With DFT-HSE06, we obtain for SnPb4HgSe6 (space group C2) (remark: doubtful: it includes the strain energy of another functional's geometry) a formation energy referenced to the C2/m phases of Sn$_{5}$HgSe$_{6}$ and Pb$_{5}$HgSe$_{6}$ of -0.825 meV/atom.